DFT results

Mg$_{4}$Ag$_{2}$InGaS$_{8}$ (No. 38) | mBJ | conduction-band effective mass: 0.33 m_0
B$_{4}$P$_{3}$As (11$\bar{2}$0) surface (No. 156), 8.1 Å film | rSCAN | IP: 5.78 eV